{"compound": "LaCe3Y2N6", "space_group": "C2/m", "method": "r2SCAN meta-GGA", "electrons per atom (filled shells, La 5d)": 1.5, "band centre from the Fermi level (filled shells, La 5d) [eV]": -2.75, "electrons per atom (filled shells, La 4f)": 0.2, "band centre from the Fermi level (filled shells, La 4f) [eV]": -2.50, "electrons per atom (filled shells, Ce 5d)": 1.6, "band centre from the Fermi level (filled shells, Ce 5d) [eV]": -2.98}
{"compound": "In6MoO12", "space_group": "R-3", "method": "r2SCAN meta-GGA", "mean Bader basin volume (In) [Å³]": 11.8, "mean Bader basin volume (Mo) [Å³]": 8.5, "mean Bader basin volume (O) [Å³]": 12.8}
{"compound": "RbBa2PuI8", "space_group": "P2/m", "method": "r2SCAN+U", "electrons per atom (filled shells, Rb 4p)": 6.0, "band centre from the valence band top (filled shells, Rb 4p) [eV]": -9.75, "electrons per atom (filled shells, Ba 5p)": 6.0, "band centre from the valence band top (filled shells, Ba 5p) [eV]": -12.43, "electrons per atom (filled shells, Pu 6d)": 2.0, "electrons per atom (filled shells, Pu 5f)": 5.3}
{"compound": "perovskite CdVO3", "space_group": "Pnma", "method": "r2SCAN+U", "Neel temperature [K]": 95, "mean field temperature [K]": 151, "Curie Weiss temperature [K]": -3.9, "magnon bandwidth [meV]": 110, "fastest magnon speed [km/s]": 23, "slowest magnon speed [km/s]": 12}
{"compound": "La2FeGeO6", "space_group": "P-1", "method": "r2SCAN+U", "magnetic moment [μB/atom]": 0.0}
{"compound": "ThRh2", "space_group": "P63/mmc", "method": "r2SCAN meta-GGA", "interband ε2 (0.5 eV)": 40, "interband ε2 (0.75 eV)": 31, "interband ε2 (1 eV)": 23, "interband ε2 (1.25 eV)": 19, "interband ε2 (1.5 eV)": 26, "interband ε2 (2 eV)": 30}
{"compound": "Na3Ba2SrBiSb2", "space_group": "Amm2", "method": "r2SCAN shifted to the HSE06 gap + SOC", "refractive index at long wavelengths": 3.00, "electronic permittivity": 8.98, "refractive index at 589 nm": 3.91, "birefringence at long wavelengths": 0.020, "birefringence at 589 nm": 0.651, "onset of direct absorption at 1 per μm [eV]": 1.38}
{"compound": "La3Pd2Al4", "space_group": "C2/m", "method": "r2SCAN meta-GGA", "electrons per atom (filled shells, La 5d)": 2.1, "band centre from the Fermi level (filled shells, La 5d) [eV]": -2.19, "electrons per atom (filled shells, La 4f)": 0.2, "band centre from the Fermi level (filled shells, La 4f) [eV]": -1.51, "electrons per atom (filled shells, Pd 4d)": 9.2, "band centre from the Fermi level (filled shells, Pd 4d) [eV]": -3.18}